{"compound": "PbGe5Se6", "space_group": "P-62m", "method": "PBEsol", "remark": "doubtful: the cell and its end members may not have kept one structure", "energy of mixing from PbSe and GeSe in the P63/mmc structure [meV/atom]": 14.72}